Computed values

A surface Al atom (bonded to 3 N, and to O of the adsorbate; 0.1 Å above the adsorbate-free surface's top heavy atom; one of 2 alike) beside reacted H2O2 (split into O2 (on Al) and 2 × H (on N)) on clean (10-10) surface of AlN (surface concentration Γ = 1.08 nm⁻²) was studied in r²SCAN ΔSCF on r²SCAN+rVV10 geometries (remark: its lab check passed, but had no case like this; its calibration, in a metal, may not carry over; other products may be lower), where its core-level Al 2p3/2 binding energy (from the vacuum level of the adsorbate-free surface, calibrated to one measured line) equals 77.79 eV.

Within RPBE//rev-vdW-DF2, Rh(111) with adsorbed Al(CH3)2Cl (remark: the same calculation in rev-vdW-DF2 missed its lab check; some starts fell apart, so it may be short-lived) is found to have an adsorption energy (negative if bound) of -0.66 eV and a formation energy (against Al(s), CH4(g), HCl(g) and H2(g)) of -0.41 eV.

Within BEEF-vdW on rev-vdW-DF2 geometries, an ordered monolayer of the alkyne C10H18 (R-C≡CH → RCC* + ½ H2, R = octyl) on bare Cu(100) surface (remark: this kind of calculation missed its lab check) is found to have a packing density with the lowest energy per molecule (out of 3.94, 4.51 and 5.26) of 5.26 molecules/nm².

Within rev-vdW-DF2, CH3N(CH2)CH3 on the Al/Rh-terminated (110) surface of RhAl is found to have a net Bader charge on the adsorbate of -0.37 e, a work function change on adsorption (one adsorbate per 1.01 nm²) of -0.97 eV and a highest harmonic wavenumber of the adsorbate of 3015 cm-1.

Within PBEsol ΔSCF on r²SCAN+rVV10 geometries, a Zr atom (in Cl3Zr; bonded to 3 Cl, and to 3 O of the surface) of the adsorbed product of the step O-H* + ZrCl4 → O-ZrCl3* + HCl on α-Al2O3 (0001) (hydroxylated, bridging OH: 15.3 nm⁻²) (surface concentration Γ = 0.73 nm⁻²) (remark: not checked against measurements; the product may have lower forms; less sure for a transition metal in a compound) is found to have a core-level Zr 3d5/2 binding-energy shift (relative to Zr bonded to 4 Cl in gaseous ZrCl4) of -3.08 eV.

The etch step (*Ge)GeCl3 + *Ge-Cl → *Ge-*Ge + GeCl4(g), where the two that stay were already bonded before the step (GeCl4 leaving, with a neighbour's Cl; once the site has reacted with 2 HCl) on Ge(100)-(2×1), with one Cl on each dimer atom (1.28 nm² cell) was studied in RPBE//r²SCAN+rVV10 (remark: not checked against measurements; includes the strain of a crowded layer), where its reaction energy (to the adsorbed products, before desorption) equals -0.30 eV.

Within r²SCAN+rVV10//rev-vdW-DF2, OH* dissociation to H* and O* on the Si-terminated Mo3Si(110) surface (remark: the same calculation in rev-vdW-DF2 missed its lab check) is found to have an activation barrier from the adsorbed reactant of 1.11 eV.

Within scalar-relativistic CCSD(T), a pair of neutral Ti and Xe atoms in vacuum (lowest-energy electronic solution found, vs. two non-interacting atoms) (remark: not checked against measurements) is found to have an interaction energy (1.5 Å apart) of 30.52 eV, an interaction energy (1.6 Å apart) of 21.48 eV, an interaction energy (1.8 Å apart) of 10.77 eV, an interaction energy (2.2 Å apart) of 2.842 eV, an interaction energy (2.4 Å apart) of 1.544 eV and an interaction energy (2.6 Å apart) of 0.913 eV.

The reaction aniline → NHPh* + H* (by N-H scission) on clean W(110) surface (surface cell area 1.13 nm², p = 10 Pa) was studied in transition-state theory on optB88-vdW//r²SCAN+rVV10 (remark: r2SCAN+rVV10 missed its lab check on sticking probabilities), where its Arrhenius activation energy of the reaction from the adsorbed state (250 °C) equals 0.75 eV, its log10 of the rate constant of the reaction from the adsorbed state in s⁻¹ (250 °C) equals 6.3, its log10 of the reverse rate constant in s⁻¹ (250 °C) equals 2.5 and its log10 of the reaction probability per collision (250 °C) equals 0.0.

Within r²SCAN+rVV10, one H2O molecule in TiO2 (amorphous) (energetically preferred site in one glass model, centered 2.39 Å from the nearest atom of the unperturbed network, closest approach H–O at 1.56 Å) (remark: not checked against measurements; a learned potential made the glass; for the intact gas, which may also react with the glass) is found to have a solution energy (from the free gas, negative if bound) of -0.79 eV and a zero-point correction to the solution energy of 0.12 eV.

F migration by the vacancy mechanism in cubic Y2O3 (space group Ia-3) (path: the lowest for long-range travel, on O's site, paired with a vacancy of O, charge +1) was studied in DFT-PBEsol (remark: a rival form or path lies close; not checked against measurements), where its lowest principal value of the saddle's elastic dipole less the ground state's orientation average (positive if it expands the crystal) equals -6.1 eV, its middle principal value of the saddle's elastic dipole less the ground state's orientation average (positive if it expands the crystal) equals -0.2 eV and its highest principal value of the saddle's elastic dipole less the ground state's orientation average (positive if it expands the crystal) equals 4.5 eV.

Within HISS, nitrogen substituting for oxygen in amorphous InGaZnO4 (O site coordinated by one Ga (1.90 Å), one Zn (2.13 Å) and two In (2.18, 2.25 Å) in the pristine host) (remark: a learned potential made the glass; not checked against measurements, and a related check on crystals missed; one site in one model) is found to have a transition level below conduction band (+1/-1) of 1.45 eV and a transition level above valence band (+1/-1) of 2.04 eV.